Computed values

With r2SCAN+rVV10, we obtain for the band of the umbrella of CH3 bonded to C (2 modes per cell) at the reacting site before the step ZnEt* → Zn* + Et* (earlier: ZnEt2 dissociates at its bond to Et) on Ru(0001) (clean) (1.0 nm² cell) (remark: such values missed their lab check in r2SCAN+rVV10) an intensity-weighted ⟨ν̃_harm⟩ of 1390 cm⁻¹.
Calculations on a Ga atom (neighbours O at 1.81, 1.82 and 1.82 Å; H at 1.74 Å; nearest metal Ga at 3.03 Å; 1.74 Å from the defect) at an O vacancy holding one H (charge +1; as H on metal; the missing O was bonded to 2 Ga and 1 Zn; nearest metals Ga at 1.9 Å, Ga at 2.0 Å, Zn at 2.6 Å, Zn at 3.0 Å and Zn at 3.4 Å) in amorphous oxide of Ga and Zn in the atomic ratio 1:5 with HSE06 on r2SCAN geometries (remark: such values missed their lab check; a learned potential made the glass) yield a C_Q(⁷¹Ga) of 30.6 MHz and an asymmetry parameter of the nuclear quadrupole interaction of 0.51.
Calculations on the reactant complex of the gas-phase protolysis Nb(NH2)F4 + NH3 → Nb(NH2)2F3 + HF (singlet) with ωB97X-D3(BJ) yield a r(H–F) for the bond made in the reaction of 2.54 angstrom and a bond order (Mayer) of the H–F bond formed on going from reactants to products of 0.00.
With r²SCAN, we obtain for Ge substituting for Al at the Σ3 (111)[1-10] symmetric tilt grain boundary in CsCl-type NiAl (substituting on the most open Al site, one solute atom per 0.57 nm²) (remark: not checked against measurements) a ΔE_seg from a substitutional site in bulk NiAl (negative = attractive) of -0.13 eV.
With LAK on r2SCAN geometries, we obtain for an O atom (bonded to 2 Ga at 1.79 to 1.80 Å) in amorphous In-Ga-Zn oxide (In:Ga:Zn = 1:1:2) (defect-free, quenched sample 7) (remark: such values missed their lab check; a learned potential made the glass; the sign means little, as η is near 1) an oxygen-17 quadrupolar coupling C_Q of 4.12 MHz.
Calculations on an ordered monolayer of the alkyne C20H38 (R-C≡CH → RCC* + ½ H2, R = octadecyl) on unmodified aluminum (111) (4.84 molecules per nm², 1 per cell) with r2SCAN+rVV10 on rev-vdW-DF2 geometries (remark: not checked against measurements) yield a bare-substrate work function of 4.21 eV.
Calculations on a single Co adatom on Re(0001) with transition-state theory on r2SCAN+rVV10 (remark: this method missed its lab check on barriers) yield a rate constant k_hop(25 °C) per path, easiest direction of 1e+09 s⁻¹, a rate constant k_hop(100 °C) per path, easiest direction of 5.1e+09 s⁻¹, a rate constant k_hop(250 °C) per path, easiest direction of 3.2e+10 s⁻¹ and a rate constant k_hop(400 °C) per path, easiest direction of 8.7e+10 s⁻¹.
With r²SCAN, we obtain for an O atom (bonded to 2 Ga and 1 Zn; 3.55 Å from the defect) at an O vacancy holding one H (charge -1; as H on metal; the missing O was bonded to 1 In, 1 Ga and 1 Zn; nearest metals Ga at 1.5 Å, In at 1.8 Å, Zn at 2.3 Å, In at 3.4 Å and Ga at 3.6 Å) in amorphous In-Ga-Zn oxide (In:Ga:Zn = 1:4:1) (remark: such values missed their lab check; a learned potential made the glass; metals trap two of the electrons, and in HSE06 such forms are almost never as stable as charge +1) an oxygen-17 quadrupolar coupling C_Q of 6.12 MHz and an asymmetry parameter of the nuclear quadrupole interaction of 0.37.